First-principles data

SrCd2Ga2 (I4/mmm) / r2SCAN meta-GGA / worst-axis resistivity scaling figure of merit ρ0 × λ: 17.4 ×10⁻¹⁶ Ω m²
Rh2AuAl8 (C2/m) / r2SCAN meta-GGA / worst-axis resistivity scaling figure of merit ρ0 × λ: 37.5 ×10⁻¹⁶ Ω m²
Ti6VRu5 (No. 71) / r2SCAN meta-GGA / worst-axis resistivity scaling figure of merit ρ0 × λ: 24.8 ×10⁻¹⁶ Ω m²
TaNb6Zn (No. 38) / r2SCAN meta-GGA / worst-axis resistivity scaling figure of merit ρ0 × λ: 10.5 ×10⁻¹⁶ Ω m²
SrGe5 (Imma) / r2SCAN meta-GGA / worst-axis resistivity scaling figure of merit ρ0 × λ: 77.6 ×10⁻¹⁶ Ω m²
CaLa3Ru (No. 8) / r2SCAN meta-GGA / worst-axis resistivity scaling figure of merit ρ0 × λ: 48.0 ×10⁻¹⁶ Ω m²
Ba6Pt3Bi (P21/m) / r2SCAN meta-GGA / worst-axis resistivity scaling figure of merit ρ0 × λ: 98.1 ×10⁻¹⁶ Ω m²
BaSr2Sn6 (No. 191) / r2SCAN meta-GGA / worst-axis resistivity scaling figure of merit ρ0 × λ: 31.7 ×10⁻¹⁶ Ω m²
Ca2Ag3Al (No. 69) / r2SCAN meta-GGA / worst-axis resistivity scaling figure of merit ρ0 × λ: 15.8 ×10⁻¹⁶ Ω m²
Lu2FeB6 (No. 55) / r2SCAN meta-GGA / worst-axis resistivity scaling figure of merit ρ0 × λ: 64.5 ×10⁻¹⁶ Ω m²
Mn3Rh4Ga (No. 139) / r2SCAN meta-GGA / worst-axis resistivity scaling figure of merit ρ0 × λ: 16.4 ×10⁻¹⁶ Ω m²
Sc8Co2In (No. 44) / r2SCAN meta-GGA / worst-axis resistivity scaling figure of merit ρ0 × λ: 74.1 ×10⁻¹⁶ Ω m²
AuTeSe (No. 13) / r²SCAN+rVV10 / worst-axis resistivity scaling figure of merit ρ0 × λ: 95.4 ×10⁻¹⁶ Ω m²
Sc3Mg2Rh (No. 65) / r2SCAN meta-GGA / worst-axis resistivity scaling figure of merit ρ0 × λ: 30.6 ×10⁻¹⁶ Ω m²
Ti2VPd (No. 123) / r2SCAN meta-GGA / worst-axis resistivity scaling figure of merit ρ0 × λ: 20.6 ×10⁻¹⁶ Ω m²
Ag3In (No. 59) / r2SCAN meta-GGA / worst-axis resistivity scaling figure of merit ρ0 × λ: 10.7 ×10⁻¹⁶ Ω m²